- InGaZnO$_{4}$ (amorphous, low density, 5.24 g/cm³), O vacancy (charge +1; the missing O was bonded to 3 In and 1 Zn; nearest metals In at 1.6 Å, In at 2.0 Å, In at 2.8 Å, Zn at 2.8 Å and Zn at 3.3 Å): LAK on r2SCAN geometries (remark: not checked against measurements; a learned potential made the glass; this form is never the stable one in HSE06) RMS field spread σ$_{B}$ of the whole In, Ga and H EPR hyperfine pattern about its center of gravity 230.4 mT, standard deviation of the complete electron paramagnetic resonance line shape from hyperfine coupling to all indium, gallium and hydrogen nuclei but the single largest contributor 141.4 mT, spin PR (fraction of the ~170-atom supercell) 0.053